Simulation summary

When the reaction O3* → O2* + O* on Ru(10-15) is calculated with harmonic transition-state theory on RPBE//rev-vdW-DF2 (remark: it probably has a faster way to split; no saddle, as the path falls straight to the products; further bonds break past the saddle), the log10 of the forward rate constant in s⁻¹ at 200 °C is 8.5, the log10 of the forward rate constant in s⁻¹ at 300 °C is 9.2, the log10 of the forward rate constant in s⁻¹ at 400 °C is 9.6, the log10 of the site-normalized backward rate constant in s⁻¹ at unit coverages, 300 °C is -18.0 and the log10 of the reaction probability per gas-surface collision at 300 °C is 0.0.